the aqueous cleavage of the Hf-O bond of Hf(OH)3-OHf(OH)3 (a cluster model of HfO2) by H3PO4, 4 further explicit waters, etchant at 1 mol/L, a path on which the metal first binds the new group / LC-ωPBE-D3(BJ)/SMD//B3LYP-D4 (remark: this method missed its lab check; the change with temperature is unreliable; the metal has fewer neighbors than in many solids, so may react far more easily than its film; the metal may hold too few waters; ωB97M-V's barriers on metals are below measured ones; forms with a further bridge, which can be much lower, were left out) / log10 of the Eyring rate per bond in s⁻¹ (80 °C, 1 mol/L of etchant) 5.2 / log10 of the Eyring rate per bond in s⁻¹ (160 °C, 1 mol/L of etchant) 6.7
oxidation of the Si–Ge linkage in the SiGe model compound Si(GeH₃)(SiH₃)(OH)–GeH₃ with AcOOH in H2O, reactants plus 3 explicit H2O, etchant conc. 1 M, multistep oxidative route / r2SCAN-D4/SMD//B3LYP-D4 (remark: this method missed its lab check; the change with temperature is unreliable; ωB97M-V's barriers for Ge and SiGe are far above those from measured etch rates) / log10 of the Eyring rate per bond in s⁻¹ (80 °C, 1 mol/L of etchant) 1.7
Si–N bond cleavage by aqueous HF₂⁻ in the silicon nitride cluster model Si(NH₂)₂(OH)-NHSiH₃, 6 additional explicit water molecules, 1 M etchant, associative mechanism / ωB97M-V/C-PCM//B3LYP-D4 (remark: this method missed its lab check; the change with temperature is unreliable; probably overstates the barrier, as another protonated group would leave first; a lower path may exist; ωB97M-V's Si-N barriers are far below those from measured etch rates) / log10 of the Eyring rate per bond in s⁻¹ (80 °C, 1 mol/L of etchant) 1.4
Si-B bond cleavage of the [SiH₂(OH)-BH₃]⁻ cluster (model of Si:B) by NH₂O⁻ (aq), reactants plus 3 explicit H2O, etchant conc. 1 M, direct non-adduct route / PBE0-D3(BJ)/SMD//B3LYP-D4 (remark: this method missed its lab check; the change with temperature is unreliable; continuum solvation is poor at so high a charge) / log10 of the Eyring rate per bond in s⁻¹ (80 °C, 1 mol/L of etchant) -6.0
Si–N bond rupture upon HF attack on the silicon nitride model compound Si(NH₂)₃-NH₂ in aqueous media, 4 additional explicit water molecules, 1 M etchant, associative mechanism / PBE0-D3(BJ)/SMD//B3LYP-D4 (remark: this method missed its lab check; the change with temperature is unreliable; ωB97M-V's Si-N barriers are far below those from measured etch rates) / log10 of the Eyring rate per bond in s⁻¹ (80 °C, 1 mol/L of etchant) 9.0
attack of aqueous F⁻, accompanied by NH₄⁺, on SiCN (modeled by the Si(CH₃)(NH₂)₂-NHSiH₃ cluster) with rupture of the Si–N bond, 3 extra explicit H2O, [preassociated etchant] = 1 M, associative mechanism / LC-ωPBE-D3(BJ)/SMD//B3LYP-D4 (remark: this method missed its lab check; the change with temperature is unreliable; probably overstates the barrier, as another protonated group would leave first; ωB97M-V's Si-N barriers are far below those from measured etch rates) / log10 of the Eyring rate per bond in s⁻¹ (80 °C, 1 mol/L of preassociated etchant) 2.5
aqueous Zr–N bond cleavage by H₂O₂ (O–O bond intact) in the ZrF₃-NHZr(OH)₃ cluster model of an oxidized zirconium nitride surface, with 3 extra explicit water molecules and 1 M etchant, route where the new group first attaches to the metal / PBE0-D3(BJ)/SMD//B3LYP-D4 (remark: this method missed its lab check; the change with temperature is unreliable; the metal has fewer neighbors than in many solids, so may react far more easily than its film; the metal may hold too few waters; ωB97M-V's barriers on metals are below measured ones; forms with a further bridge, which can be much lower, were left out) / log10 of the Eyring rate per bond in s⁻¹ (80 °C, 1 mol/L of etchant) 4.1
Ta-O bond-breaking step in wet etching of Ta₂O₅ (modeled by the TaO(OH)₂-OTaO(OH)₂ cluster) by liquid water, hydrolyzed in pure water, 4 more waters included explicitly / r2SCAN-D4/SMD//B3LYP-D4 (remark: this method missed its lab check; the change with temperature is unreliable; the metal has fewer neighbors than in many solids, so may react far more easily than its film; the metal may hold too few waters; ωB97M-V's barriers on metals are below measured ones; forms with a further bridge, which can be much lower, were left out) / log10 of the Eyring rate per bond in s⁻¹ (80 °C, in pure water) 3.2 / log10 of the Eyring rate per bond in s⁻¹ (160 °C, in pure water) 4.9
Si–Sn oxidation reaction between HO₂⁻ and the SiH₃–SnH₃ molecular cluster model of SiGeSn in aqueous solution, reactants plus 3 explicit H2O, etchant conc. 1 M, multistep oxidative route / ωB97M-V/C-PCM//B3LYP-D4 (remark: this method missed its lab check; the change with temperature is unreliable) / log10 of the Eyring rate per bond in s⁻¹ (80 °C, 1 mol/L of etchant) 7.3
aqueous cleavage of the Si-N bond of Si(NH₂)F₂-N(SiH₃)₂ (a cluster model of silicon nitride) by the HO₂⁻ anion with its O-O bond intact, 3 additional explicit water molecules, 1 M etchant, associative mechanism / PBE0-D3(BJ)/SMD//B3LYP-D4 (remark: this method missed its lab check; the change with temperature is unreliable; probably overstates the barrier, as another protonated group would leave first; ωB97M-V's Si-N barriers are far below those from measured etch rates) / log10 of the Eyring rate per bond in s⁻¹ (80 °C, 1 mol/L of etchant) 5.6
HF-induced Si–Si bond breaking in the water-solvated silicon model cluster SiF₃-SiF₃, 3 additional explicit water molecules, 1 M etchant, associative mechanism / r2SCAN-D4/SMD//B3LYP-D4 (remark: this method missed its lab check; the change with temperature is unreliable; rough, as its top isn't a saddle) / log10 of the Eyring rate per bond in s⁻¹ (80 °C, 1 mol/L of etchant) 1.2
aqueous Ga(NH₂)₂(NH₃)-NHGa(NH₂)₂(NH₃) + H₃PO₄ reaction (Ga–N cleavage, GaN cluster model), with 3 extra explicit water molecules and 1 M etchant, route where the new group first attaches to the metal / ωB97M-V/C-PCM//B3LYP-D4 (remark: this method missed its lab check; the change with temperature is unreliable; the metal has fewer neighbors than in many solids, so may react far more easily than its film; the metal may hold too few waters; ωB97M-V's barriers on metals are below measured ones; forms with a further bridge, which can be much lower, were left out) / log10 of the Eyring rate per bond in s⁻¹ (80 °C, 1 mol/L of etchant) 7.1 / log10 of the Eyring rate per bond in s⁻¹ (160 °C, 1 mol/L of etchant) 8.3
aqueous Al(OH)F(H₂O)-OAl(OH)₂(H₂O) + HF reaction (Al–O cleavage, Al₂O₃ cluster model), with 3 extra explicit water molecules and 1 M etchant, route where the new group first attaches to the metal / ωB97M-V/C-PCM//B3LYP-D4 (remark: this method missed its lab check; the change with temperature is unreliable; the metal has fewer neighbors than in many solids, so may react far more easily than its film; the metal may hold too few waters; ωB97M-V's barriers on metals are below measured ones; forms with a further bridge, which can be much lower, were left out) / log10 of the Eyring rate per bond in s⁻¹ (80 °C, 1 mol/L of etchant) 4.5
Si-O bond breaking by H₂F₃⁻(aq) in SiO₂ modeled as a Si(OSiH₃)(OH)F-OSiH₃ cluster, 3 additional explicit water molecules, 1 M etchant, associative mechanism / r2SCAN-D4/SMD//B3LYP-D4 (remark: this method missed its lab check; the change with temperature is unreliable) / log10 of the Eyring rate per bond in s⁻¹ (80 °C, 1 mol/L of etchant) 6.6
hydrolytic cleavage of Si(OSiH₃)(CH₃)₂-OSiH₃ (model cluster for low-k SiOCH) at its Si–O bond with the aid of NH₃ in aqueous medium, 3 additional explicit water molecules, 1 M etchant, associative mechanism / PBE0-D3(BJ)/SMD//B3LYP-D4 (remark: this method missed its lab check; the change with temperature is unreliable) / log10 of the Eyring rate per bond in s⁻¹ (80 °C, 1 mol/L of etchant) -1.8
the aqueous cleavage of the Si-N bond of Si(NH2)F2-N(SiH3)2 (a cluster model of silicon nitride) by HF with HCl, 3 further explicit waters, etchant at 1 mol/L, its parts already together, associative path / ωB97M-V/C-PCM//B3LYP-D4 (remark: this method missed its lab check; the change with temperature is unreliable; a structure keeps a stray imaginary mode; probably overstates the barrier, as another protonated group would leave first; ωB97M-V's Si-N barriers are far below those from measured etch rates) / log10 of the Eyring rate per bond in s⁻¹ (80 °C, 1 mol/L of preassociated etchant) 8.2